Task: estimate the a learned potential result for amorphous GeAsSeS (atomic ratio Ge:As:Se:S = 5:12:56.4:26.6).
Answer: density 3.561 g/cm³, number density 32.63 atoms/nm³ and mean coordination 2.222

Task: estimate the r2SCAN+rVV10 result for amorphous Sn75Ga25 oxide (remark: a learned potential made the glass).
Answer: density 6.359 g/cm³, Young's modulus 137 GPa, mean coordination of the cations 5.67, mean bond length 2.035 Å and formation energy -1.80 eV/atom

Q: What does r2SCAN+rVV10 give for amorphous GaGeTeSe (atomic ratio Ga:Ge:Te:Se = 17:14:12:57) (remark: a learned potential made the glass)?
A: The density is 4.610 g/cm³, the Young's modulus is 21.1 GPa, the mean coordination is 2.79, the mean bond length is 2.446 Å and the formation energy is -0.300 eV/atom.

Q: What does r2SCAN+rVV10 give for amorphous Zr52Hf37La11 oxide (remark: a learned potential made the glass)?
A: The density is 7.076 g/cm³, the Young's modulus is 137 GPa, the mean coordination of the cations is 6.57, the mean bond length is 2.170 Å and the formation energy is -3.71 eV/atom.